First-principles data

Task: estimate the r2SCAN+SOC result for CdLaAu2Zn2 (No. 164).
Answer: density of states within about 0.2 eV of the Fermi level 0.509 states/eV per atom

Q: What does rVV10 give for Pt7In (No. 225) (remark: doubtful)?
A: The density of states within about 0.2 eV of the Fermi level is 1.122 states/eV per atom.

Q: What does BLYP give for GaAs (No. 194) (fixed AlAs cell)?
A: The density of states within about 0.2 eV of the Fermi level is 0.465 states/eV per atom and the mean Fermi velocity is 7.766 10⁵ m/s.

Q: What does r²SCAN give for TaW4Cr4 (I4/mmm) (at 6 GPa)?
A: The density of states within about 0.2 eV of the Fermi level is 0.493 states/eV per atom.

Task: estimate the r²SCAN result for CeRu2As2 (I4/mmm) (+2% biaxial strain in the (001) plane, other dimensions held).
Answer: density of states within about 0.2 eV of the Fermi level 1.678 states/eV per atom, spin polarisation near the Fermi level 69.48 % and largest spin moment on one atom 0.642 μB

Task: estimate the rSCAN result for ZrNbV2Ge2 (No. 99).
Answer: density of states within about 0.2 eV of the Fermi level 0.402 states/eV per atom

Q: What does r2SCAN+rVV10 give for RePtS2Se2 (No. 8)?
A: The density of states within about 0.2 eV of the Fermi level is 0.614 states/eV per atom.

Q: What does MS2 give for T′-La2CuO4 (I4/mmm) (+1.6% biaxial strain in the (100) plane)?
A: The density of states within about 0.2 eV of the Fermi level is 0.106 states/eV per atom.

Q: What does r2SCAN+rVV10 give for GaB2As2Sb (No. 44)?
A: The density of states within about 0.2 eV of the Fermi level is 0.081 states/eV per atom.

Task: estimate the r²SCAN result for Ti2Fe2Rh2SiAl (No. 115) (fixed Ti2Fe2Rh2GaAl cell).
Answer: density of states within about 0.2 eV of the Fermi level 0.410 states/eV per atom, spin polarisation near the Fermi level 99.38 % and largest spin moment on one atom 0.923 μB

Task: estimate the r2SCAN+rVV10 result for AgLa2O3H (No. 71).
Answer: density of states within about 0.2 eV of the Fermi level 0.103 states/eV per atom

Q: What does BEEF-vdW give for MoPd4Ag (No. 47)?
A: The density of states within about 0.2 eV of the Fermi level is 0.624 states/eV per atom.